DFT results

WC predicts that Zr2HfCa3N6 [C2/m] (remark: doubtful: it includes the strain energy of another functional's geometry) has an energy relative to the composition-weighted average of CaHfN2 and CaZrN2 in their R-3m forms of 0.593 meV atom⁻¹.